Compound; Symmetry; Case; Method; Remark; Result
HfTi2V2N5; R3m, No. 160; -; PBEsol; -; DOS within ~0.2 eV of E_F 0.486 states/eV per atom
Ca2LaPt2PdGa3; Amm2, No. 38; at 3 GPa; r2SCAN; -; DOS within ~0.2 eV of E_F 0.510 states/eV per atom
Ti3Pd2PtGe2Si; Amm2, No. 38; +3% uniaxial strain along [001]; PBEsol; -; "DOS within ~0.2 eV of E_F 0.509 states/eV per atom; energy difference ΔE with respect to the unstrained lattice 7.354 meV/atom; applied uniaxial stress (σ > 0 for tension) 5.165 GPa"
Y2RePt3Si4; P-4m2; +1.5% biaxial strain in the (001) plane; r2SCAN; -; "DOS within ~0.2 eV of E_F 0.336 states/eV per atom; energy difference ΔE with respect to the unstrained lattice 6.044 meV/atom; avg. in-plane stress (+ = tension) 3.786 GPa"
Ag2CuGeSe4; I-4; on the lattice of Ag2CuSnSe4; r2SCAN; -; DOS within ~0.2 eV of E_F 0.740 states/eV per atom
MnCoPd2Ni2; P2/m, No. 10; -; PBEsol+SOC; -; "DOS within ~0.2 eV of E_F 1.133 states/eV per atom; maximum atom-resolved spin moment 3.231 Bohr magnetons; maximum on-site orbital magnetic moment (absolute value) 0.074 Bohr magnetons"
ScSi; Pnma; -; r2SCAN-L; -; DOS within ~0.2 eV of E_F 0.482 states/eV per atom
IrPt5; C2/m, No. 12; at 4 GPa; OFR2; -; DOS within ~0.2 eV of E_F 1.554 states/eV per atom
Ti5Mo4Ni; P4/mmm, No. 123; -; PBEsol; -; DOS within ~0.2 eV of E_F 1.250 states/eV per atom
TaIr3Ga2; P4/mmm, No. 123; at 5 GPa; mBEEF; -; DOS within ~0.2 eV of E_F 0.246 states/eV per atom
MgNi6Ga; P4/mmm, No. 123; -; TASK; -; "DOS within ~0.2 eV of E_F 0.686 states/eV per atom; electron spin polarization in an energy window around E_F -71.06 %; maximum atom-resolved spin moment 0.464 Bohr magnetons"
PdCrTe4; P2/m, No. 10; -; vdW-DF-cx; -; "DOS within ~0.2 eV of E_F 0.427 states/eV per atom; electron spin polarization in an energy window around E_F 19.97 %; maximum atom-resolved spin moment 3.038 Bohr magnetons"
HfVSb; I4/mmm, No. 139; -; r2SCAN; -; "DOS within ~0.2 eV of E_F 0.510 states/eV per atom; Hill-averaged shear modulus G_H 47.76 GPa; isotropic Young's modulus in the Voigt–Reuss–Hill (VRH) scheme 127.8 GPa; elastic stiffness c11 152.4 GPa; elastic stiffness c12 105.8 GPa; elastic stiffness c13 113.0 GPa"
CaRhIn2; Cmcm; -; optPBE-vdW; -; DOS within ~0.2 eV of E_F 0.487 states/eV per atom
LaMnIn5; P4/mmm, No. 123; -0.5% biaxial strain in the (100) plane; r2SCAN; -; "DOS within ~0.2 eV of E_F 0.516 states/eV per atom; electron spin polarization in an energy window around E_F -11.13 %; maximum atom-resolved spin moment 3.738 Bohr magnetons"
ZrMn2; Fd-3m; -; r2SCAN; doubtful; "DOS within ~0.2 eV of E_F 1.280 states/eV per atom; electron spin polarization in an energy window around E_F -7.99 %"